First-principles data

Within HSE06 on r²SCAN geometries, an O atom (bonded to 3 Ga; 2.27 Å from the defect) at an O vacancy (charge 0; the missing O was bonded to 3 Ga; nearest metals Ga at 1.5 Å, Ga at 1.5 Å, Ga at 2.4 Å, Ga at 2.9 Å and Ga at 3.3 Å) in a-Ga-Zn-O (cation ratio Ga:Zn = 5:1) (remark: such values missed their lab check; a learned potential made the glass) is found to have a ¹⁷O C_Q of 4.56 MHz.